Simulation summary

| formula | system | theory | remark | result |
|---|---|---|---|---|
| lanthanum–rhenium neutral-atom pair in isolation | classical trajectories on the repulsive branch of the lowest potential curve found, at the stated c.m. energy | scalar-relativistic PBE0 | not checked against measurements | MTCS at 100 eV 5.38 Å²; MTCS at 300 eV 3.69 Å²; MTCS at 1000 eV 2.19 Å²; MTCS at 3000 eV 1.24 Å² |
| an isolated pair of neutral Os and Hg atoms | lowest electronic state found, classical scattering by the repulsive part of the potential, by centre-of-mass energy | scalar-relativistic CCSD(T) | not checked against measurements; less sure, as one determinant describes the pair poorly | MTCS at 100 eV 5.85 Å²; MTCS at 300 eV 3.84 Å² |
| an isolated pair of neutral Re and Os atoms | lowest electronic state found, classical scattering by the repulsive part of the potential, by centre-of-mass energy | scalar-relativistic CCSD(T) | not checked against measurements; less sure, as one determinant describes the pair poorly | MTCS at 100 eV 5.12 Å² |